Calculated properties

- amorphous SiO2 on an amorphous InGaZnO4 substrate (structural model 2), Zn atom (bonded to 3 O at 1.90 to 2.11 Å and 1 N at 1.96 Å; bonded to the added N; 1.3 Å into the amorphous InGaZnO4 from the interface) at an O vacancy with added N (charge +1; 2.2 Å into the amorphous InGaZnO4 from the interface) in a stack: HSE06 hybrid DFT (remark: one small model of the interface; includes a wider rearrangement of the stack; atoms move off their sites) ground-state intrinsic atomic orbital (IAO) charge on the zinc atom 1.53 e